GGA-PBE predicts that Sn2GeSi3N8 in Pm, no. 6 has an a of 8.100 angstrom, a unit-cell edge length b of 3.110 angstrom, a cell parameter along the c axis of 8.174 angstrom, a calculated density of 4.655 g/cm^3, a mean nearest-neighbour distance of 1.800 angstrom and a cell angle beta (conventional cell) of 118.7 °.
GGA-PBEsol gives Sn substituting for Bi (site 1 of 3) in a sheet of Bi3SbSe3Te3 (1 in 6) an energy of substitution of 0.2 eV.
MACE-MPA-0 (machine-learned potential) gives a sheet of CuC2N2S2 in P-1 (1 layer) (remark: not the ground state; doubtful: it includes the strain energy of another functional's geometry) a formation enthalpy of 0.2 eV per atom.
HSE06@PBE predicts that a sheet of WSTe in P63mc (2 layers) (remark: doubtful) has an E_vac − E_CBM of 2.7 eV.
GGA-PBE gives a neutral Nb-on-Ta antisite in TaNbN in P31m (27-atom cell) a density of electronic states g(E) within roughly 0.4 eV on either side of the Fermi level of 0.405 states/eV per atom.
PBE+D3(BJ) gives a 2D sheet of CdTiCl6 in C2, no. 5 (1 monolayer) a computed band gap of 2.0 eV.
GGA-PBE gives the (11-20) surface of ScAlAs2 in R-3m (5.7 Å film) a computed band gap of 0.0 eV.
r²SCAN gives neutral interstitial Ir in Rb2IrF6 in P-3m1, no. 164 (27-atom supercell) (remark: doubtful) a density of electronic states g(E) within roughly 0.4 eV on either side of the Fermi level of 0.179 states/eV per atom and a degree of spin polarisation around EF of -56.71 %.
PET-OMAD-S (machine-learned potential) gives Li4Sc2TaNbS8 in C2/m, no. 12 (remark: doubtful: the cell and its end members may not have kept one structure) a ΔH_mix relative to Li2ScTaS4 (P2/m) and Li2ScNbS4 (P2/m) of -1.236 meV per atom.
GGA-PBE gives a neutral Lu vacancy in LuPd3 in Pm-3m (32-atom cell) (remark: doubtful) a density of electronic states g(E) within roughly 0.4 eV on either side of the Fermi level of 0.692 states/eV per atom.
GGA-PBEsol predicts that ordered Zr0.25Ti0.75N in P4/mmm, no. 123 has an atomic volume of 10 A^3/atom.
r²SCAN gives Cd3SnTe4 in P4/mmm, no. 123 an a of 4.362 angstrom and a cell parameter along the c axis of 12.22 angstrom.
optB88-vdW predicts that the (100) surface of ordered Sn0.5Ge0.5O2 in P-421m, no. 113 (slab thickness = 6.9 Å) has an ionisation energy of 8.2 eV.
GGA-PBEsol gives the (110) surface of NbRu2Al in Fm-3m (6.5 Å film) a work function φ of 4.6 eV.
GGA-PBE gives a neutral Al vacancy (site 1 of 3) in GaAl5N6 in R3, no. 146 (48-atom supercell, elemental reference states) a formation energy of 9.0 eV.
r²SCAN gives a neutral Zn vacancy in chalcopyrite ZnGeP2 in I-42d, no. 122 (32-atom supercell, elemental reference states) a formation energy of 3.4 eV.